DFT results

At the DFT (r2SCAN) level, ScNbTc4 (space group F-43m) shows a D_calc of 9.00 g/cm^3, an energy above the convex hull of competing phases of 124 meV/atom, a cohesive energy per atom of 6.11 eV per atom and a D(EF) of 1.14 per eV per atom. At the DFT (r2SCAN) level, tetragonal lithium hexafluoroniobate (space group P4_2/m) shows a D_calc of 2.80 g/cm^3 and a cohesive energy per atom of 4.99 eV per atom.